Computed values

Zn2Ca2PbSrS6 in No. 38
functional: SevenNet-0 (machine-learned potential)
highest zone-centre vibration of the computed cell: 283.3 cm⁻¹